formula	space group	case	method	remark	ω$_{max}$(Γ) [cm^-1]
rhombohedral Pb$_{2}$TeS	R$\bar{3}$m, rhombohedral	(0001) plane strained biaxially by -1.5%	r²SCAN	without LO-TO splitting	170